DFT-HSE06 predicts that Cs$_2$SnBr$_3$ClI$_2$ (space group Fmm2) (remark: doubtful: it includes the strain energy of another functional's geometry) has an excess enthalpy over a mechanical mixture of I4/mmm Cs$_2$SnBr$_4$I$_2$ and I4/mmm Cs$_2$SnCl$_4$I$_2$ of 1.095 meV per atom.
optPBE-vdW gives NbPt$_2$Se$_4$Te$_2$ (space group C2/m) a volume of 25.8 Å³/atom.